- ordered ZnS0.5Se0.5 (10-10) (P63mc, no. 186), 10.3 Å film: HSE06@PBE electron affinity 3.71 eV
- Zr2CN (P4/mmm), (110) surface, 13.8 Å film: PBEsol N(EF) 0.255 states/eV per atom
- clausthalite (PbSe), (110) surface plane, 8.8 Å film: rSCAN electron affinity 3.55 eV; vs measured: PbSe (Fm-3m): electron affinity 4.2 eV
- GaInS3 (10-10) (R32, no. 155), 7.4 Å film: PBEsol electron affinity 4.83 eV
- GeSb2Se4 (R3m, no. 160): r²SCAN+rVV10 calculated bandgap energy 0.37 eV
- ordered SnS0.5Se0.5 (Pmc21, no. 26), two-dimensional structure, 1 layer: PET-OMat-S (machine-learned potential) (remark: doubtful: it includes the strain energy of another functional's geometry) formation energy -0.41 eV per atom
- GaCu2Sr (11-20) (R-3m, no. 166), 6.3 Å film: PBE+D4 work function φ 3.49 eV
- ordered Ge0.5Si0.5O2 (Cmmm, no. 65), B-on-Si substitution, 1 in 8: r2SCAN energy of substitution 5.78 eV
- ordered Mg0.8Zn0.1Cd0.1O (C2/m, no. 12): MACE-MPA-0 (machine-learned potential) average volume per atom 10.1 A^3/atom
- Ni (Fm-3m), neutral Ni vacancy, 27-atom cell, from the pure elements: PET-OMat-S (machine-learned potential) E_form 1.57 eV; vs measured: Ni (fcc, Fm-3m): vacancy formation energy 1.79 eV
- GeS, two-dimensional structure: PW91 (remark: doubtful: it relaxed to a cell whose proportions differ from the given one's by over 8%) electron affinity 3.38 eV
- Na3AsSe3 (P213, no. 198), I-on-Se substitution, 1 in 12: PBE (remark: doubtful: it includes the strain energy of another functional's geometry) energy of substitution 0.00 eV
- ordered In0.8Ga0.2P0.8As0.2 (010) (Cm, no. 8), 6.2 Å film: HSE06@PBE calculated bandgap energy 1.10 eV
- ordered InAs0.5Sb0.5 (P-4m2, no. 115), neutral In-on-Sb antisite, 32-atom cell: PBE mean radial displacement of the defect's first coordination shell (positive outward) -0.019 Å, displacement d_max of the most displaced host atom 0.108 Å
- Nb4C5 (I4/m, no. 87): RPBE (remark: doubtful: it includes the strain energy of another functional's geometry) formation energy -0.12 eV per atom
- NaLaZn2Cd2P4 (Pm): LDA (remark: doubtful: it includes the strain energy of another functional's geometry) formation energy -0.48 eV per atom
- MoReS2Se2 (Cm): PBE+D3(BJ) a 12.57 Å, cell parameter along the b axis 3.173 Å, lattice parameter c 5.559 Å, D_calc 7.638 g/cm3, mean distance to the closest neighbouring atom 2.428 Å, conventional-cell β 98.66 °
- Ga3AlN4 (Cm): r2SCAN a 21.29 Å, cell parameter along the b axis 3.167 Å, lattice parameter c 5.485 Å, D_calc 5.429 g/cm3, mean distance to the closest neighbouring atom 1.921 Å, conventional-cell β 104.9 °
- TiSiC2 (P3m1, no. 156), Al-on-Si substitution (site 1 of 2), 1 in 8: r2SCAN energy of substitution 1.41 eV
- half-Heusler SnNiTi (110) (F-43m, no. 216), 8.3 Å film: PBEsol work function φ 4.30 eV
- ordered Mg0.25Cd0.25Zn0.5O (Pm, no. 6): PBE+D3(BJ) (remark: doubtful: it includes the strain energy of another functional's geometry) formation energy -1.62 eV per atom
- BN (Cmc21, no. 36), neutral B-on-N antisite, under -3% of biaxial strain in the (10-10) plane, 32-atom cell, N-rich: SCAN (remark: doubtful: it includes the strain energy of another functional's geometry) E_form 11.17 eV
- Sn2Si3Ge (Cm, no. 8): PET-OMAD-S (machine-learned potential) incompressibility 63 GPa
- 6R-TaS2 (R3m, no. 160), neutral interstitial H atom, 24-atom cell: r²SCAN+rVV10 displacement d_max of the most displaced host atom 0.044 Å